Computed values

1. AlAsO4 (space group I41md): r2SCAN meta-GGA calculated lowest direct bandgap 1.67 eV
2. Pt on BO2-ended BaZrO3 at +0% strain, Ru first: PBEsol oxide-equivalent thickness of the dead layer 0.467 Å of SiO₂, work per unit area to separate the interface into two free surfaces 3.24 J/m²